Compound & System & Method & Remark & Net s spin on the atom (in its PAW sphere) [electrons] & Net p spin on the atom (in its PAW sphere) [electrons] & Net d spin on the atom (in its PAW sphere) [electrons] \\
\hline
InGaZnO4 (amorphous, low density, 5.24 g/cm³) & Zn atom (neighbours O at 1.95, 1.96 and 1.97 Å; nearest metal Zn at 2.79 Å; 2.14 Å from the defect) at an O vacancy with one H 3.8 Å away (charge 0; as H on metal; the missing O was bonded to 1 In and 2 Zn; the metals nearest to the vacant site are Zn at 1.8 Å, In at 1.9 Å, Zn at 2.1 Å, Zn at 2.5 Å and Zn at 3.2 Å) & HSE06 on r2SCAN geometries & a learned potential made the glass; this form is never the stable one in HSE06 & 0.008 & 0.017 & 0.010 \\